Within PBEsol, neutral Ge on the Ca site (site 2 of 2) in calcium orthogermanate (space group P2₁/c, No. 14) (calculated in a cell of 28 atoms) is found to have an avg. 1NN radial relaxation around the defect (+ outward, − inward) of 0.070 Å and a max. displacement of host atoms of 0.452 Å.
A neutral N vacancy (site 3 of 6) in ScGa2Al3N6 (space group Cm) (36-atom cell) was studied in PBEsol, where its avg. 1NN radial relaxation around the defect (+ outward, − inward) equals -0.027 Å and its max. displacement of host atoms equals 0.153 Å.
The neutral Sb vacancy (next to 6 Te) in GeSb₂SeTe₃ (space group R3m, No. 160) (biaxially strained by -1.5% in the (0001) plane (ordered-cell indices), supercell of 28 atoms) was studied in rVV10, where its avg. 1NN radial relaxation around the defect (+ outward, − inward) equals -0.085 Å and its max. displacement of host atoms equals 0.463 Å.
Within PBEsol, the neutral Zn vacancy (site 1 of 4) in ordered Mg₀.₂Zn₀.₈Te (space group Cm, No. 8) (calculated in a cell of 30 atoms) is found to have an avg. 1NN radial relaxation around the defect (+ outward, − inward) of -0.173 Å and a max. displacement of host atoms of 0.222 Å.